First-principles data

Ca2N (R-3m), at p = 1.5 GPa by PBEsol -> ρλ figure of merit for basal-plane transport 21.75 10⁻¹⁶ Ω m², bulk resistivity × MFP, c direction 228.9 10⁻¹⁶ Ω m²
ScCu2 (I4/mmm) by PBE -> ρλ figure of merit for basal-plane transport 13.09 10⁻¹⁶ Ω m², bulk resistivity × MFP, c direction 15.03 10⁻¹⁶ Ω m²
TaW2 (P-3m1) by PBEsol -> ρλ figure of merit for basal-plane transport 8.633 10⁻¹⁶ Ω m², bulk resistivity × MFP, c direction 8.446 10⁻¹⁶ Ω m²
1T-PtTe2 by optB88-vdW -> ρλ figure of merit for basal-plane transport 16.25 10⁻¹⁶ Ω m², bulk resistivity × MFP, c direction 19.07 10⁻¹⁶ Ω m²